## hcp Pd [P63/mmc], +2.25% shear strain between [1-100] and [0001]
rev-vdW-DF2 results
lowest optical phonon frequency at Γ (imaginary shown as negative): 72.26 1/cm

## IrNi3Si4 [Pm]
PET-OMat-S (machine-learned potential) results
G_VRH: 74.03 GPa
E_Hill: 194.8 GPa
Hill-averaged Poisson ratio: 0.316
longitudinal sound speed in the polycrystalline material: 5.946 km s⁻¹
vt (polycrystal): 3.087 km s⁻¹
ΘD (elastic): 439.2 K

## zinc-blende BP [F-43m], +3% uniaxial strain along [111]
GFN1-xTB (tight binding) results
strain energy Es: 11.55 meV per atom
σ_uniaxial (tensile > 0): 10.12 GPa

## spinel MgGa2O4 [Fd-3m], biaxially strained by +4.5% in the (001) plane
LDA results
strain energy Es: 24.03 meV per atom
mean biaxial stress (tension positive): 8.207 GPa